Task: estimate the transition-state theory on rev-vdW-DF2//r2SCAN+rVV10 result for the reaction [C2H6N]* + RuCpEt(CO)2 → [C2H6N]Ru(C5H5)Et(CO)* + CO (RuCpEt(CO)2 = dicarbonyl(cyclopentadienyl)(ethyl)ruthenium) at a full inhibitor layer of bis(dimethylamino)dimethylsilane (bound by SiMe2(NMe2)2 → SiC4H12N* + C2H6N*; 1.1 per nm²), less one molecule per cell, on pristine TiN(100) (1.78 nm² cell, gas at 10 Pa) (remark: not checked against measurements; an unconfirmed saddle; with estimated vibrations).
Answer: log10(k/s⁻¹) from the adsorbed state at 250 °C -9.8

Task: estimate the transition-state theory on rev-vdW-DF2//r2SCAN+rVV10 result for the reaction Hf(NMe2)4 → Hf(NMe2)3* + NMe2* (Hf(NMe2)4 = tetrakis(dimethylamido)hafnium) at a full inhibitor layer of butanethiol (bound by BuSH → C4H9S* + ½ H2; 7.0 per nm²), less one molecule per cell, on pristine Rh(111) (0.99 nm² cell, gas at 10 Pa) (remark: not checked against measurements; a surface atom is drawn up, over an unknown barrier; from a constrained structure, not a true saddle; its electronic state is in doubt; r2SCAN+rVV10's magnetism here may be an artefact; the reference layer relaxed to a lower form; with estimated vibrations).
Answer: log10(k/s⁻¹) from the adsorbed state at 250 °C -51.3

Q: What does transition-state theory on ωB97M-V//r2SCAN+rVV10 give for the reaction O-H* + HfCl4 → O-HfCl3* + HCl at a full inhibitor layer of bis(dimethylamino)dimethylsilane (bound by SiMe2(NMe2)2 + H* → SiC4H12N* + C2H7N; 1.8 per nm²) on amorphous Al2O3 with 7.2 OH per nm² (1.11 nm² cell, gas at 10 Pa) (remark: not checked against measurements; a lower path may exist; from a constrained structure, not a true saddle; one patch of a glass that a learned potential made; the slab has a lower form; the top may be a constrained point on the way into the layer; with estimated vibrations)?
A: The log10(k/s⁻¹) from the adsorbed state at 250 °C is -1.3.

Task: estimate the transition-state theory on optB88-vdW//r2SCAN+rVV10 result for the reaction [C8H17S]* + Hf(NMe2)4 → NMe2* + [C8H17S]Hf(NMe2)3 (Hf(NMe2)4 = tetrakis(dimethylamido)hafnium) at a full inhibitor layer of 1-octanethiol (bound by OctSH → C8H17S* + ½ H2; 5.7 per nm²) on pristine Ru(0001) (1.57 nm² cell, gas at 10 Pa) (remark: not checked against measurements; an inhibitor lifts off the surface, over an unknown barrier; from a constrained structure, not a true saddle; with estimated vibrations).
Answer: log10(k/s⁻¹) from the adsorbed state at 250 °C -73.9

Q: What does transition-state theory on optB88-vdW//r2SCAN+rVV10 give for the reaction GaCl3 → GaCl2* + Cl* at a full inhibitor layer of aniline (bound by aniline + OH* → C6H6N* + H2O; 4.2 per nm²), less one molecule per cell, on amorphous HfO2 with 6.7×10¹⁴ OH/cm² (1.19 nm² cell, gas at 10 Pa) (remark: not checked against measurements; one patch of a glass that a learned potential made; with estimated vibrations)?
A: The log10(k/s⁻¹) from the adsorbed state at 250 °C is 7.0.

Q: What does transition-state theory on r2SCAN+rVV10 give for the reaction Ru(tmm)(CO)3 → C7H5O3Ru* + H* (by C-H scission; Ru(tmm)(CO)3 = tricarbonyl(trimethylenemethane)ruthenium) at a full inhibitor layer of acetic acid (bound by AcOH → C2H3O* + O* + ½ H2; 3.9 per nm²), less one molecule per cell, on pristine Mo(110) (1.54 nm² cell, gas at 10 Pa) (remark: not checked against measurements; with estimated vibrations)?
A: The log10(k/s⁻¹) from the adsorbed state at 250 °C is 4.3 and the log10 of the reactive sticking coefficient at 250 °C is -7.7.

Q: What does transition-state theory on HSE06-D3(BJ)//r2SCAN+rVV10 give for the reaction O-H* + AlH3(NMe3) → O-AlH2(NMe3)* + H2 (AlH3(NMe3) = trihydrido(trimethylamine)aluminium) at a full inhibitor layer of (dimethylamino)trimethylsilane (bound by SiMe3(NMe2) + H* → SiC3H9* + C2H7N; 2.8 per nm²) on amorphous SiO2 with 4.1 OH per nm² (1.45 nm² cell, gas at 10 Pa) (remark: not checked against measurements; one patch of a glass that a learned potential made; the slab has a lower form; with estimated vibrations)?
A: The log10(k/s⁻¹) from the adsorbed state at 250 °C is -0.1.

Q: What does transition-state theory on optB88-vdW//r2SCAN+rVV10 give for the reaction [C6H6N]* + Ru(tmm)(CO)3 → [C6H6N]Ru(tmm)(CO)2* + CO (Ru(tmm)(CO)3 = tricarbonyl(trimethylenemethane)ruthenium) at a full inhibitor layer of aniline (bound by aniline + OH* → C6H6N* + H2O; 3.6 per nm²) on Co native oxide surface model: wurtzite CoO(0001), 5.7 OH/nm², all bridging (1.40 nm² cell, gas at 10 Pa) (remark: not checked against measurements; from a constrained structure, not a true saddle; this method nearly closes the oxide's gap; with estimated vibrations)?
A: The log10(k/s⁻¹) from the adsorbed state at 250 °C is -26.3.

Task: estimate the transition-state theory on rev-vdW-DF2//r2SCAN+rVV10 result for the reaction MoOCl3* + H2 → MoHCl3(OH)* on product state of O-H* + MoOCl4 → O-MoOCl3* + HCl on hydroxylated monoclinic ZrO2(-111) (4.5 bridging OH nm⁻²) (1.33 nm² cell, gas at 10 Pa) (remark: not checked against measurements; with estimated vibrations).
Answer: log10(k/s⁻¹) from the adsorbed state at 250 °C -7.0

Task: estimate the transition-state theory on ωB97M-V//r2SCAN+rVV10 result for the reaction N-H* + Hf(NMe2)4 → N-Hf(NMe2)3* + HNMe2 (Hf(NMe2)4 = tetrakis(dimethylamido)hafnium) at a full inhibitor layer of (dimethylamino)trimethylsilane (bound by SiMe3(NMe2) + H* → SiC3H9* + C2H7N; 2.5 per nm²), less one molecule per cell, on amorphous Si2N2O slab bearing NH2 (1.7 nm⁻²), OH (3.4 nm⁻²) and NH (3.4 nm⁻²) (1.18 nm² cell, gas at 10 Pa) (remark: not checked against measurements; its edge-sharing tetrahedra may be unusually reactive; one patch of a glass that a learned potential made; the slab has a lower form; with estimated vibrations).
Answer: log10(k/s⁻¹) from the adsorbed state at 250 °C -7.3

Q: What does transition-state theory on optB88-vdW//r2SCAN+rVV10 give for the reaction Ru(tmm)(CO)3 → C7H5O3Ru* + H* (by C-H scission, on the surface's metal atoms; Ru(tmm)(CO)3 = tricarbonyl(trimethylenemethane)ruthenium) on Cu(100), with half a layer of Cl in fourfold hollows (c(2×2)) (1.01 nm² cell, gas at 10 Pa) (remark: r2SCAN+rVV10 missed its lab check on sticking probabilities; a higher saddle may lie on the way; with estimated vibrations)?
A: The log10(k/s⁻¹) from the adsorbed state at 250 °C is -11.2.

Q: What does transition-state theory on optB88-vdW//r2SCAN+rVV10 give for the reaction [C4H9O3P]H* + Ru(EtCp)2 → [C4H9O3P]Ru(EtCp)* + EtCpH (Ru(EtCp)2 = bis(ethylcyclopentadienyl)ruthenium) at a full inhibitor layer of butylphosphonic acid (bound by BuPO3H2 → PC4H10O3* + ½ H2; 5.4 per nm²) on pristine Co(0001) (1.47 nm² cell, gas at 10 Pa) (remark: not checked against measurements; from a constrained structure, not a true saddle; with estimated vibrations)?
A: The log10(k/s⁻¹) from the adsorbed state at 250 °C is -61.4.

Q: What does transition-state theory on optB88-vdW//r2SCAN+rVV10 give for the reaction RuCp2 → C10H9Ru* + H* (by C-H scission, with the H going to the surface's O; RuCp2 = bis(cyclopentadienyl)ruthenium) on W(110) surface covered by half a monolayer of oxygen on triply coordinated sites in a (2×1) pattern (1.13 nm² cell, gas at 10 Pa) (remark: r2SCAN+rVV10 missed its lab check on sticking probabilities; with estimated vibrations)?
A: The log10(k/s⁻¹) from the adsorbed state at 250 °C is 7.2.

Q: What does transition-state theory on optB88-vdW//r2SCAN+rVV10 give for the reaction Hf(MeCp)2Me2 → C14H19Hf* + H* (by C-H scission; Hf(MeCp)2Me2 = dimethylbis(methylcyclopentadienyl)hafnium) on amorphous MoO3 with 4.1 OH per nm² (a model of molybdenum's native oxide) (1.46 nm² cell, gas at 10 Pa) (remark: r2SCAN+rVV10 missed its lab check on sticking probabilities; a higher saddle may lie on the way; an unconfirmed saddle; an upper limit; one patch of a glass that a learned potential made; with estimated vibrations)?
A: The log10(k/s⁻¹) from the adsorbed state at 250 °C is -4.2.

Task: estimate the transition-state theory on HSE06-D3(BJ)//r2SCAN+rVV10 result for the reaction N-H* + Ir(MeCp)(chd) → N-Ir(MeCp)(chd·H)* (Ir(MeCp)(chd) = (1,3-cyclohexadiene)(methylcyclopentadienyl)iridium) on amorphous Si3N4 with surface densities of 4.3 NH2 and 4.3 NH per nm² (1.16 nm² cell, gas at 10 Pa) (remark: r2SCAN+rVV10 missed its lab check on sticking probabilities; its edge-sharing tetrahedra may be unusually reactive; one patch of a glass that a learned potential made; the saddle may be that of another motion; the slab has a lower form; with estimated vibrations).
Answer: log10(k/s⁻¹) from the adsorbed state at 250 °C -8.5

Task: estimate the transition-state theory on HSE06-D3(BJ)//r2SCAN+rVV10 result for the reaction O-H* + HfCl4 → O-HfCl3* + HCl at a full inhibitor layer of aniline (bound by aniline + OH* → C6H6N* + H2O; 3.3 per nm²) on hydroxylated (0001) face of hexagonal La2O3 at an areal OH density of 10.0 nm⁻² (1.20 nm² cell, gas at 10 Pa) (remark: not checked against measurements; from a constrained structure, not a true saddle; the slab has a lower form; the surface has many forms, and lower ones may exist; with estimated vibrations).
Answer: log10(k/s⁻¹) from the adsorbed state at 250 °C 2.4

Q: What does transition-state theory on optB88-vdW//r2SCAN+rVV10 give for the reaction RuCpEt(CO)2 → C9H9O2Ru* + H* (by C-H scission; RuCpEt(CO)2 = dicarbonyl(cyclopentadienyl)(ethyl)ruthenium) on bare TiSi2 (C54) (001) (1.57 nm² cell, gas at 10 Pa) (remark: r2SCAN+rVV10 missed its lab check on sticking probabilities; a bond of the adsorbed molecule is much longer than in the gas; includes a rearrangement of the surface; the slab has a lower form)?
A: The log10(k/s⁻¹) from the adsorbed state at 250 °C is 6.7.

Task: estimate the transition-state theory on ωB97M-V//r2SCAN+rVV10 result for the reaction GeCl4 → GeCl3* + Cl* on Si0.5Ge0.5(100)-(2×1), with one H on each dimer atom (1.22 nm² cell, gas at 10 Pa) (remark: r2SCAN+rVV10 missed its lab check on sticking probabilities; one random arrangement of the alloy; other bonds change too; with estimated vibrations).
Answer: log10(k/s⁻¹) from the adsorbed state at 250 °C -6.1